DFT results

Compound; Symmetry; Case; Method; Result; measured
8H-ZnS; -; -3.6% isotropic strain within the (10-10) plane; HSE; "lattice constant c 24.17 Å; density 4.230 g/cm³; mean distance to the nearest neighbour 2.307 Å; shortest distance from S to its first shell of neighbours 2.306 Å; longest distance from S to its first shell of neighbours 2.337 Å; strain normal to the (10-10) plane 3.081 %"; "unstrained ZnS (8H, P63mc): a = 3.82, c = 24.96 Å; unstrained ZnS (hexagonal, P63mc): density = 4.09 g/cm³"
HfZrC2; P4/mmm; -; DFT-LDA; density of states within about 0.4 eV of the Fermi level 0.152 states/eV per atom; -
tetragonal TiZn3; P4/mmm; -; GGA-PBEsol; resistivity times mean free path, ρλ (along c) 13.73 10⁻¹⁶ Ω m²; -
rhombohedral Tl2Ga2AlAs5; R3m; lattice fixed to that of Tl2Ga2AlSb5; mTASK; computed band gap 0.0 eV; -
β-V2N; P-31m; -; r²SCAN; formation energy -1.1 eV per atom; formation enthalpy = -264.5 kJ/mol, or -0.9138 eV/atom (298 K)
tetragonal Mg2SeS; P4/mmm; (1,1) superlattice; r²SCAN; "density 3.494 g/cm³; mean distance to the nearest neighbour 2.665 Å; lattice constant a 3.773 Å; lattice constant c 5.330 Å; mean distance from Se to its 6 nearest neighbours 2.667 Å; mean distance from S to its 6 nearest neighbours 2.667 Å"; -
monoclinic NbP2; C2/m; uniaxial strain ∥ [010]: +1.2%; HSE; computed band gap 0.0 eV; -
monoclinic HfZrS4; P2/m; -; PET-MAD-S 1.6+D3(BJ) (machine-learned potential); volume 23 Å³ per atom; -
orthorhombic Cd3ZnSe4; Amm2; strained +2.4% in shear between [010] and [100]; PET-OMat-S (machine-learned potential); "energy relative to the unstrained cell 0.561 meV/atom; shear stress 0.259 GPa"; -
Zr2TaNbGe2; Immm; -3% biaxial strain in the (001) plane; PET-OMat-S (machine-learned potential); lowest optical phonon at the zone centre (negative if imaginary) 120.3 cm⁻¹; -
orthorhombic Ni5AgSn2; Amm2; -; optB88-vdW; density of states within about 0.2 eV of the Fermi level 0.623 states/eV per atom; -
MnPd2In; Fm-3m; +0.75% biaxial strain in the (001) plane; DFT-LDA; magnetic moment 1.0 μB per atom; -